Simulation summary

## Sr-doped m-Hf0.5Zr0.5O2 (P21/c), 6.25 cat% Sr, with 3.12% compensating O vacancies, stress-free, one quasi-random Hf15Zr15Sr2O62 cell
PBEsol results
remark: not checked against measurements
energy relative to the polar Pca21 phase: -30.4 meV per formula unit

## Li adatom on free-standing single-layer hexagonal BN with an SW defect, where it lands from below
r²SCAN+rVV10 results
remark: the atom heals the defect
Bader charge of Li: 0.11 e
Hirshfeld moment of Li: 0.82 μB
net spin moment: 1 μB
shortest Li-N distance: 3.47 Å
shortest Li-B distance: 3.69 Å

## adsorbed SiH2I2 on Si-terminated tetragonal MoSi2(112)
detailed balance with unit sticking on optB88-vdW//rev-vdW-DF2 results
remark: the same calculation in rev-vdW-DF2 missed its lab check on binding energies
log10 of the desorption rate constant in s⁻¹ (200 °C): 9.9
log10 of the desorption rate constant in s⁻¹ (300 °C): 11.0
log10 of the desorption rate constant in s⁻¹ (400 °C): 11.7

## polar Pca2₁ phase of HfO2 with 3.12 cat.% Lu and 3.12 cat.% Nb, stress-free, one quasi-random Hf30LuNbO64 cell, single domain, axis 1 the long one and 3 along the polarization as counted from fluorite
r²SCAN+rVV10 results
clamped-ion piezoelectric constant e33: 0.63 C/m²
internal-strain part of the piezoelectric constant e33: -2.02 C/m²
clamped-ion elastic constant C33: 452 GPa

## 2H-MoSe2 (P63/mmc) substitutionally doped with vanadium to 5.0×10²⁰ cm⁻³ (3.12% of the molybdenum sites), bulk layered crystal, periodic array of neutral dopants, at the undoped r2SCAN+rVV10 lattice, no spin-orbit coupling
r²SCAN on r²SCAN+rVV10 geometries results
remark: the same calculation in HSE06 missed its lab check; the sampled k-points may miss some valleys
optical effective mass of the holes: 1.05 m_e
unscreened plasma energy: 0.813 eV

## Si(100)-(2×1):H with one H on each dimer atom, etch step (*Ge)2(*SiH)SiF + HF(g) → (*Ge)2SiF2 + *SiH2 (HF breaking the Si-Si dimer bond; Ge in place of two of the site's Si neighbours), 1.18 nm² cell
r²SCAN+rVV10 results
zero-point correction to the activation barrier (from the adsorbed state): -0.10 eV
zero-point correction to the transition-state energy (relative to the separated reactants): -0.03 eV
zero-point correction to the adsorption energy before reaction: 0.07 eV
zero-point correction to the reaction energy (from the separated reactants to the product): 0.03 eV

## a-In–Ga–Zn–O with cation ratio In:Ga:Zn = 4:1:1, O atom (bonded to 2 In, 1 Ga and 1 Zn; 2.58 Å from the defect) at interstitial H (charge -1; as H on metal; nearest metals Zn at 1.7 Å, In at 2.1 Å, Ga at 2.2 Å, In at 3.2 Å and In at 3.7 Å)
HSE06 on r²SCAN geometries results
remark: such values missed their lab check; a learned potential made the glass; usually not the lowest form at this charge; includes a lasting rearrangement of the glass
quadrupole coupling C_Q of ¹⁷O: -3.46 MHz

## surface reaction TiI4(ads) + AlI2(ads) → AlI3(ads) + TiI3(ads) on Al-terminated Al3Ti(110)
r²SCAN+rVV10//rev-vdW-DF2 results
remark: the same calculation in rev-vdW-DF2 missed its lab check; may include the slab's own magnetism; close to its periodic image, so may depend on the cell's size; further bonds break past the saddle
activation barrier from the separately adsorbed reactants: 0.28 eV

## AlNi in Pm-3m, no. 221, Zn impurity, rich limits set by the pure elements or spontaneous vacancies, ignoring other compounds
PBEsol on r²SCAN geometries results
remark: the same calculation in r2SCAN missed its lab check; this route is in doubt
equilibrium activation energy of diffusion by Ni vacancies, from its most stable site (Ni-rich): 5.74 eV
equilibrium activation energy of diffusion by Al vacancies, from its most stable site (Ni-rich): 2.87 eV
equilibrium activation energy of diffusion by Ni vacancies, from its most stable site (Al-rich): 2.65 eV
equilibrium activation energy of diffusion by Al vacancies, from its most stable site (Al-rich): 4.25 eV

## amorphous InGaZnO4, O atom (bonded to 2 In and 1 Zn; 2.61 Å from the defect) at interstitial H (charge -1; as H on metal; nearest metals In at 1.8 Å, In at 2.0 Å, Ga at 3.0 Å, Ga at 3.0 Å and In at 3.1 Å)
HSE06 on r²SCAN geometries results
remark: such values missed their lab check; a learned potential made the glass; usually not the lowest form at this charge; includes a lasting rearrangement of the glass
quadrupole coupling C_Q of ¹⁷O: 5.73 MHz

## hexagonal BN, H_i-V_B associate, at the measured lattice, charge -2, C1 symmetry, local vibrational mode: the only one, mainly a stretch of N-H
r2SCAN results
remark: the structure may be metastable in r2SCAN
share of the mode's kinetic energy (on the defect's H): 0.92
share of the mode's kinetic energy (on an N 1.06 Å from the defect's H): 0.07
angle of the motion from the c axis (for the defect's H): 87 degrees

## gas-phase dissociative ionization e⁻ + GeMe3I → GeMe3 + I⁺ + 2 e⁻
B2GP-PLYP-D3(BJ)//ωB97X-D3(BJ) results
remark: not checked against measurements
thermochemical threshold energy at 0 K: 13.49 eV

## hydroxyl-covered monoclinic ZrO2(-111) with a bridging OH density of 4.5 × 10¹⁴ cm⁻², Cl atom (bonded to Hf; one of 2 alike) of intact adsorbed HfCl4, coverage 0.75 per nm²
r²SCAN ΔSCF on r²SCAN+rVV10 geometries results
remark: not checked against measurements; a bond of the surface opens
core-level Cl 2p3/2 binding-energy shift (relative to Cl bonded to Hf in gaseous HfCl4): -3.09 eV
initial-state part of the Cl 2p3/2 shift (relative to Cl bonded to Hf in gaseous HfCl4): -2.05 eV
final-state (screening) part of the Cl 2p3/2 shift (relative to Cl bonded to Hf in gaseous HfCl4): -1.04 eV

## TiC in Fm-3m, no. 225, randomly located titanium vacancy defects (V_Ti), 5.8 per 100 lattice sites, or 12% of the Ti sites
PBEsol results
remark: many defects may have changed form on relaxing; some light atoms bonded to each other
density: 4.58 g/cm³
volume change from the perfect crystal with as many sites (uncertain by 0.5 points or more): -0.6 %

## 4H-SiC, H_i-Cl_C associate, 4H polytype, charge 0, Cs symmetry, local vibrational mode: the highest of 3, mainly a stretch of Si-H
PBEsol at r²SCAN's lattice results
harmonic wavenumber: 2103 cm-1

## a-Si3N4 with coverages of 4.3 nm⁻² for F and 4.3 nm⁻² for NH, etch step (*N)3SiF + COF2(g) → (*N)2SiF2 + *N(COF) (COF2 breaking the Si-N back bond), at the Si that starts bonded to F at 1.58, N at 1.73, N at 1.77 and N at 1.80 Å, whose 1.77 Å bond breaks, 1.16 nm² cell
r²SCAN+rVV10 results
remark: not checked against measurements; one patch of a glass that a learned potential made; one site of one small amorphous model; the surface is metastable, as it has a lower form
adsorption energy before reaction (negative if bound): -0.60 eV
reaction energy (from the separated reactants to the product, at the best site found): -1.50 eV

## short-circuited WN/wz-Ga0.67Sc0.33N/WN heterostructure (N-terminated electrodes, all layers (0001)-oriented), 8 cation planes thick, ordered alloy with zigzag chains of the rarer cation, NiAs-type WN strained to fit the film, abrupt single-domain model, planes counted from the interface that the polarization points away from
r²SCAN+rVV10 results
remark: not checked against measurements; an electrode reconstructed
out-of-plane polar cation-anion offset in cation plane 7: 0.56 Å
out-of-plane polar cation-anion offset in cation plane 8: 0.61 Å

## OH-terminated amorphous SiO2 (4.1 OH nm⁻²), reaction Ru(tmm)(CO)3 → Ru(tmm)(CO)2* + CO (Ru(tmm)(CO)3 = tricarbonyl(trimethylenemethane)ruthenium) at a full inhibitor layer of butyltrihydroxysilane (bound by Si(nBu)(OH)3 + H* → SiC4H11O2* + H2O; 2.8 per nm²), 1.45 nm² cell, gas at 10 Pa
transition-state theory on HSE06-D3(BJ)//r²SCAN+rVV10 results
remark: not checked against measurements; from a constrained structure, not a true saddle; one patch of a glass that a learned potential made; the slab has a lower form; with estimated vibrations
log10 of the rate constant of the reaction from the adsorbed state in s⁻¹ (250 °C): -20.7

## gas-phase reaction PdCl2(cod) → PdCl2 + cod, cod: 1,5-cyclooctadiene
a collision-limit estimate on ωB97M-V//PBE0-D3(BJ) results
remark: not checked against measurements; unsure, as CCSD(T) disagrees; spin-orbit coupling is treated only roughly
log10 of an upper bound on the high-pressure rate constant in s⁻¹ (200 °C): -9.2
log10 of an upper bound on the high-pressure rate constant in s⁻¹ (300 °C): -4.2
log10 of an upper bound on the high-pressure rate constant in s⁻¹ (400 °C): -0.7

## Ag_4 on clean Ge(100)-p(2×2) with buckled dimers, lowest form found, unreacted with the surface
HSE06+D3(BJ)//r²SCAN+rVV10 results
remark: the same calculation in r2SCAN+rVV10 missed its lab check; may include a change of the surface itself
binding energy per atom against isolated adatoms (positive if bound): 0.43 eV

## wurtzite Al0.75Sc0.25N with Zn on 12.5% of the cation sites and compensating vacancies on 4.17% of the N sites, stress-free, one quasi-random Al30Sc12Zn6N46 cell
HSE06 results
remark: not checked against measurements
lattice constant a: 3.262 Å
lattice constant c: 5.003 Å

## adsorbed layer of Br atoms on Hf/N-terminated HfN(100), 1.03 nm² cell
RPBE//rev-vdW-DF2 results
remark: not checked against measurements; lies above a mixture of thinner and denser layers in rev-vdW-DF2; the program warned about an electronic state
mean formation energy per adsorbate (6.8 per nm², against Br2(g)): -2.21 eV

## Ruddlesden-Popper Ba2HfO4, (001) film at 0% biaxial strain, space group I4/mmm, the ideal Ruddlesden-Popper cell's axes a ≤ b
r²SCAN+rVV10 results
remark: this method missed its lab check; r2SCAN+rVV10 missed a lab check of how strain shifts anatase's soft mode
soft-mode frequency along a: 109 cm-1
soft-mode frequency along b: 109 cm-1
soft-mode frequency along c: 143 cm-1
soft-mode share of the ionic permittivity along a: 0.45
soft-mode share of the ionic permittivity along b: 0.45
soft-mode share of the ionic permittivity along c: 0.33

## amorphous indium zinc oxide (In:Zn = 1:1 in atomic ratio) with interstitial oxygen, at a site where it rests at charge 0 as a peroxide ion, with O bonded to Zn at 1.97 Å, In at 2.33 Å, In at 2.40 Å, and O bonded to In at 2.17 Å, Zn at 2.35 Å, In at 2.38 Å
HSE06 results
remark: a learned potential made the glass; not checked against measurements, and a related check on crystals missed; a single hole may be bound too weakly; one site in one model
effective correlation energy U: -0.72 eV